Calculations on a Ga atom (bonded to 4 O; 3.95 Å from the defect) at interstitial H (charge -1; as a hydroxyl; nearest metals Ga at 2.4 Å, In at 2.6 Å, In at 2.7 Å, Ga at 2.7 Å and Ga at 2.9 Å) in low-density non-crystalline InGaZnO4 (mass density 5.53 g/cm³) with HSE06 on r²SCAN geometries (remark: such values missed their lab check; a learned potential made the glass; metals trap two of the electrons, and in HSE06 such forms are almost never as stable as charge +1) yield a quadrupole coupling C_Q of ⁷¹Ga of -20.4 MHz.